cubic La2MgSr (space group Fm-3m) was studied in DFT-HSE06, where its formation enthalpy equals 0.1 eV/atom.
Mg4Au4GaHg3 (space group P-43m) was studied in MACE-MPA-0 (machine-learned potential), where its formation enthalpy equals -0.3 eV/atom.
Within PBEsol+SOC, monoclinic Al2KNaPo3Te (space group C2) (remark: doubtful: it includes the strain energy of another functional's geometry) is found to have a formation enthalpy of -0.5 eV/atom.
orthorhombic Ag2InSb (space group Pmmm) was studied in SevenNet-l3i5 (machine-learned potential), where its formation enthalpy equals 0.1 eV/atom.